Ca1 H1 N1 (Pnma, #62) by r²SCAN -> D_calc 2.699 g cm⁻³, average nearest-neighbour interatomic distance 1.480 Å, a-axis length 6.997 Å, b lattice parameter 3.674 Å, cell length c 5.274 Å, avg. NN distance at the Ca site (8 neighbors) 2.480 Å
Al2 Y3 Zn1 (P4/mmm, #123) by r²SCAN -> ρ(300 K) 31.3 μΩ·cm
Rh3CuAl4 (P4/mmm) by GGA-PBEsol -> min. optical phonon freq. at Γ (imag. as negative) 94.05 cm^-1
Ag2 Au4 Cd1 Zn1 (I4/mmm, #139) by HSE03 -> calculated band-gap energy 0.00 eV